First-principles data

Crystal	System	Theory	Remark	Base-10 logarithm of the forward reaction rate (s⁻¹ per vacant site) for the gaseous reactant at 1 Torr and 100 °C	Base-10 logarithm of the forward reaction rate (s⁻¹ per vacant site) for the gaseous reactant at 1 Torr and 200 °C	Base-10 logarithm of the forward reaction rate (s⁻¹ per vacant site) for the gaseous reactant at 1 Torr and 300 °C	Base-10 logarithm of the forward reaction rate (s⁻¹ per vacant site) for the gaseous reactant at 1 Torr and 400 °C	log10 of the first-order rate constant in s⁻¹ for barrier crossing from the adsorbed state at 100 °C	log10 of the first-order rate constant in s⁻¹ for barrier crossing from the adsorbed state at 200 °C
SiO$_{2}$(101) (α-cristobalite, 4.9 single silanols/nm²)	reaction O-InMe2* + N2O → O-InMe(OMe)* + N2 (oxidant's insertion; following O-H* + InMe3 → O-InMe2* + CH4; the grafted In is bonded to one O and one OH of the surface), computational cell spanning 1.63 nm^2	transition-state theory on r2SCAN+rVV10	not checked against measurements	-20.2	-15.3	-12.0	-9.8	-14.6	-9.0